HSE06 predicts that Mg on Ga's site next to Mg on Ga's site in zinc-blende GaP (F-43m) (charge -1, spin 1/2, about C2v symmetry, nucleus: P with 4 Ga at 2.35 to 2.37 Å, 3.76 Å from the atom with the most spin, mean of 4 alike) (remark: probably depends on the cell's size; the isotropic part lacks core polarization) has a principal ³¹P hyperfine value (smallest in size) of -4.45 MHz, a principal ³¹P hyperfine value (middle in size) of -4.77 MHz and a principal ³¹P hyperfine value (largest in size) of 27.6 MHz.
r2SCAN+rVV10 gives layered hexagonal (held flat) GaN with Sr on 25% of the cation sites and Ti on 25% of the cation sites (stress-free, one quasi-random Ga24Sr12Ti12N48 cell) a volume per cation site of 26.71 Å³ and a c/a ratio of 1.359.
G0W0@ωB97X-D3(BJ)//ωB97X-D3(BJ) predicts that gaseous RhS2 (name: rhodium disulfide) (remark: not checked against measurements; a ground state's spin is unsure; a species has a lower, rearranged form) has a binding energy of occupied level 1 (counted from the highest, with levels of like energy grouped) of 9.0 eV, a binding energy of occupied level 2 (counted from the highest, with levels of like energy grouped) of 9.0 eV, a binding energy of occupied level 3 (counted from the highest, with levels of like energy grouped) of 9.0 eV, a binding energy of occupied level 4 (counted from the highest, with levels of like energy grouped) of 9.1 eV, a binding energy of occupied level 5 (counted from the highest, with levels of like energy grouped) of 9.7 eV and a binding energy of occupied level 6 (counted from the highest, with levels of like energy grouped) of 10.1 eV.
HSE06 gives O_i in a-Ga-Zn-O (Ga:Zn = 1:1) (site hosting a peroxide anion at net defect charge 0, cation–O distances 1.93 Å (Ga) and 2.02 Å (Zn) for one atom, 1.96 and 1.96 Å (both Zn) for the other, electron chemical potential at the CBM, ½O2 reference state) (remark: a learned potential made the glass; not checked against measurements, and a related check on crystals missed; a single hole may be bound too weakly; one site in one model; may include the glass's own relaxation) a formation energy (charge -1) of 0.17 eV.
PBEsol ΔSCF on r2SCAN+rVV10 geometries predicts that a C atom (in C2H5N; bonded to 3 H and N) of the adsorbed product of the step NMe2* → MeN=CH2* + H* (earlier: NMe2 is adsorbed alone) on bare Ir(111) (coverage 0.98 per nm²) (remark: its lab check passed, but had no case like this; the product may have lower forms) has a core-level C 1s binding energy (from the Fermi level, calibrated to one measured line) of 284.91 eV.
rev-vdW-DF2 predicts that solid C9H19BN2 (SMILES [BH3-]c1n(C(C)C)cc[n+]1C(C)C) (molecular crystal, space group P21/c, 4 formula units per primitive cell) has a mean B-C bond length of 1.598 Å, a shortest intermolecular B-H contact of 2.68 Å, a shortest intermolecular C-H contact of 2.72 Å and a shortest intermolecular H-H contact of 2.21 Å.
rev-vdW-DF2//r2SCAN+rVV10 predicts that the reaction N(surface) + 3 HF(g) → 3 F(surface) + NH3(g) on initially bare ZrN(100), after replacing 7.2 N per nm² by 3 F each (A = 0.84 nm² per surface cell) (remark: not checked against measurements; a rebuilt layer, which a real surface needn't reach) has a mean reaction energy (from zero up to this coverage) of -3.51 eV and a mean reaction energy (from 4.8 per nm² up to this coverage) of -3.03 eV.
r²SCAN gives a C dangling bond (backed by three C) near the interface of SiO2 on diamond(111) (0.9 Å into the diamond from interface 1) (remark: one site in one model; one charge is only metastable; the same calculation in HSE06 failed its lab check on Si and SiC) a transition level above valence band of diamond (+1/0) of -0.39 eV.
r2SCAN+rVV10 predicts that Pca2₁ ZrO2 with Ca on 3.12% and W on 3.12% of the cation sites (σ = 0, single SQS configuration, Zr30CaWO64) has an effective coordination number of O of 3.3 and a mean bond length of O of 2.135 Å.
PBE0-D3(BJ)/SMD//B3LYP-D4 predicts that the H2O2 + Hf(OH)3(OHfF3) reaction yielding HfF3(OOH) + Hf(OH)4 in water (pure water as a continuum only, non-dissociated solutes at 1 mol/L) (remark: checked against only a few measurements) has a Gibbs energy of reaction at 25 °C of 15.4 kJ/mol.
rev-vdW-DF2 gives the band of the O-H stretch of OH bonded to two Zr (one mode per cell) at the reacting site after the step O-H* + MoO2Cl2 → O-MoO2Cl* + HCl on hydroxylated m-ZrO2(001) surface at a bridging OH coverage of 7.5 nm⁻² (A_cell = 1.1 nm²) (remark: such values missed their lab check in r2SCAN+rVV10; the product may have lower forms) a harmonic wavenumber of 3703 cm-1.
r²SCAN predicts that C on Si's site near the interface of SiO2 on Si3N4 (1.8 Å into the amorphous SiO2 from interface 2, at a site bonded to 1 N + 3 O) (remark: one site in one model; one charge is only metastable; includes a wider rearrangement of the stack; its depth differs with its charge; the same calculation in HSE06 missed its lab check) has a transition level above valence band of amorphous Si3N4 (0/-1) of 5.08 eV.
BEEF-vdW on rescaled rev-vdW-DF2 geometries predicts that atomic S on the Mo(321) stepped surface (1.8 × 10¹⁴ S atoms/cm², lowest-energy position) (remark: the same calculation in rev-vdW-DF2 missed its lab check on pure metals) has an adsorption energy (S taken from gaseous H2S minus H2, negative if exothermic) of -2.74 eV.
DD-PBE0 on HSE06 geometries predicts that a Na–Pt defect pair (Na_i–Pt_Si) in elemental silicon (charge 0, spin 1/2, about C1 symmetry, nucleus: Si with 4 Si at 2.33 to 2.36 Å, 3.96 Å from the atom with the most spin) (remark: the ground state is unsure) has a net spin on the atom (in its Voronoi cell) of 0.033 electrons.
ωB97X-D3(BJ) gives the transition state of the gas-phase ligand exchange Rh(EtCp)(CO)2 + AlH3 → RhH(CO)2 + AlH2(EtCp) (singlet channel, step 2 out of 2) a Al-C distance (bond that the reaction forms) of 2.04 Å and a Al-C Mayer bond order (bond that the reaction forms) of 0.91.
PBEsol on rescaled r2SCAN geometries gives B bound to the V vacancy in divanadium nitride (P-31m) (vacancy creation plus B insertion beside 1 N, B2H6 dissociating to supply B and give off H2, removed V at the pure element's chemical potential) (remark: not checked against measurements) a solution energy (without zero-point energy) of 3.23 eV and a solution energy (with zero-point energy from r2SCAN) of 2.90 eV.
r²SCAN gives a silicon dangling bond back-bonded to three O atoms near the interface of nitrided SiO2 on Si0.75Ge0.25(110) strained to the Si lattice (6.1 Å into the amorphous SiO2 from interface 1, total charge 0, reaction: Si• + H2O → Si-OH + H) (remark: one path at one site in one model; the bonds that change differ from those named; only one step of a longer route, starting from an intermediate; the products have a lower arrangement; only H's modes are counted; not checked against measurements) a zero-point correction to the forward barrier (with hydrogen) of -0.257 eV, a zero-point correction to the forward barrier (with deuterium) of -0.182 eV, a zero-point correction to the reverse barrier (with hydrogen) of 0.020 eV, a zero-point correction to the reverse barrier (with deuterium) of 0.014 eV, a zero-point correction to the reaction energy (with hydrogen) of -0.277 eV and a zero-point correction to the reaction energy (with deuterium) of -0.196 eV.
optB88-vdW//rev-vdW-DF2 predicts that the decomposition of SiH2Cl2* to SiH2Cl* + Cl* over silicon-terminated Mo3Si(110) with preadsorbed iodine (5.9 atoms/nm²) (lateral cell area: 1.35 nm²) (remark: not checked against measurements; an adsorbed state may be short-lived) has a reaction energy (each species adsorbed separately) of 1.43 eV.
HSE06 predicts that an In vacancy near the interface of HfO2 on In-terminated InAs(001) (0.2 Å into the InAs from interface 2, the lower cation-terminated (001) face of InAs against HfO2, at a site bonded to 2 As + 3 O) (remark: one site in one model; the carrier is trapped on other atoms nearby; the defect moves or rebonds away from this site) has a net spin moment (charge state 0) of 1 μB, a shortest distance across the vacancy, O-As (charge state 0) of 1.83 Å and a largest Hirshfeld spin of one atom, on In (charge state 0) of 0.36 μB.
r²SCAN predicts that an In atom (bonded to 5 O; 3.64 Å from the defect) at interstitial H (charge +1; as a hydroxyl; nearest metals Zn at 2.3 Å, Zn at 2.4 Å, In at 2.5 Å, Zn at 2.5 Å and Zn at 2.6 Å) in amorphous InZnO_x (In/Zn = 1/2) (remark: not checked against measurements; a learned potential made the glass; without the cell's charged background, about 0.2 eV higher per unit of positive charge; with the core hole its sign may differ) has an initial-state In 1s binding-energy shift (relative to its element's mean in the defect-free film) of -0.20 eV and an initial-state In 1s binding-energy shift (relative to the same atom without the defect) of -0.06 eV.
RPBE+D4 gives volume diffusion of hydrogen in rhodium (remark: the same calculation in r2SCAN missed its lab check) an activation energy including any defect formation of 0.50 eV.
DLPNO-CCSD(T)/CBS//B3LYP-D4 plus ωB97M-V/SMD solvation gives Si-Si bond cleavage in SiH2(SiH3)-SiH3 (a cluster model of silicon) by HF2⁻ in aqueous solution (1 M etchant, 2 more waters treated explicitly, associative channel) (remark: this method missed its lab check; the change with temperature is unreliable) a log10 of the Eyring rate per bond in s⁻¹ (80 °C, 1 mol/L of etchant) of -5.1.
ωB97M-V/C-PCM//B3LYP-D4 gives the aqueous cleavage of the Si-Si bond of Si(OH)3-Si(OH)3 (a cluster model of silicon) by water (3 further explicit waters, in pure water, associative path) (remark: this method missed its lab check; the change with temperature is unreliable) a log10 of the Eyring rate per bond in s⁻¹ (80 °C, in pure water) of -5.9 and a log10 of the Eyring rate per bond in s⁻¹ (160 °C, in pure water) of -4.3.
r2SCAN+rVV10 gives a loss peak (mostly the O-H stretch of hydrogen-bonded OH bonded to two Hf) in the infrared difference spectrum (after less before, reacting groups only, field normal to the surface, 20 cm-1 line width) of the step O-H* + AlMe3 → O-AlMe2* + CH4 on hydroxylated m-HfO2(-111) surface (OH coverage: 2.3 nm⁻² terminal, 2.3 nm⁻² bridging) (A_cell = 1.3 nm²) (remark: not checked against measurements; the product may have lower forms) an infrared intensity lost (per cell, as that of one line of the same height) of 38 km/mol.